compound & symmetry & case & theory & result & expt. \\
\hline
Nb₂O₈TiZn & C2/c & - & r²SCAN+rVV10 & crystallographic density D_x 5.40 g/cm3; E_coh per atom 6.44 eV per atom & - \\
Ca2HfO4 & Pbca & - & DFT-r2SCAN & crystallographic density D_x 5.58 g/cm3; signed distance to the hull of all other phases (positive above) 37 meV per atom; E_coh per atom 6.63 eV per atom & - \\
Al₅Mn₂Sc & I4/mmm & - & DFT-r2SCAN & crystallographic density D_x 3.89 g/cm3; signed distance to the hull of all other phases (positive above) 15 meV per atom; E_coh per atom 3.94 eV per atom; density of states at the Fermi energy 0.35 per eV per atom & - \\
CrLaOS₂ & Pnma & - & r²SCAN+rVV10 & crystallographic density D_x 5.15 g/cm3; signed distance to the hull of all other phases (positive above) -19 meV per atom; E_coh per atom 5.72 eV per atom & - \\
Cu₃Mo₂O₁₀ & P2₁/c & - & DFT-r2SCAN & crystallographic density D_x 4.36 g/cm3; signed distance to the hull of all other phases (positive above) 65 meV per atom; E_coh per atom 4.78 eV per atom & - \\
hcp elemental cadmium & P6₃/mmc & spin-unpolarized & DFT-r2SCAN & crystallographic density D_x 8.44 g/cm3; E_coh per atom 1.07 eV per atom; density of states at the Fermi energy 0.229 per eV per atom & Cd (hcp, P63/mmc): density 8.69 g/cm³ (293 K), cohesive energy 1.16 eV per atom (0 K) \\
VCo4Ga3 & I4/mmm & - & DFT-r2SCAN & crystallographic density D_x 8.77 g/cm3; signed distance to the hull of all other phases (positive above) 5 meV per atom; E_coh per atom 4.26 eV per atom; density of states at the Fermi energy 0.48 per eV per atom & - \\
AlBiSe₃ & Ama2 & - & r²SCAN+rVV10 & crystallographic density D_x 5.38 g/cm3; signed distance to the hull of all other phases (positive above) 32 meV per atom; E_coh per atom 3.56 eV per atom & - \\
SbSe₃Y & Pnma & - & r²SCAN+rVV10 & crystallographic density D_x 5.21 g/cm3; signed distance to the hull of all other phases (positive above) 29 meV per atom; E_coh per atom 4.26 eV per atom & - \\
Hf2AlSi & Amm2 & - & DFT-r2SCAN & crystallographic density D_x 9.52 g/cm3; signed distance to the hull of all other phases (positive above) 51 meV per atom; E_coh per atom 5.91 eV per atom; density of states at the Fermi energy 0.47 per eV per atom & - \\
YMn4Si2 & Cmmm & - & DFT-r2SCAN & crystallographic density D_x 5.56 g/cm3; signed distance to the hull of all other phases (positive above) 52 meV per atom; E_coh per atom 4.20 eV per atom; density of states at the Fermi energy 0.33 per eV per atom & - \\
ordered Mg₀.₅Zn₀.₅O & P3m1 & - & DFT-r2SCAN & crystallographic density D_x 4.28 g/cm3; signed distance to the hull of all other phases (positive above) 54 meV per atom; E_coh per atom 4.46 eV per atom & - \\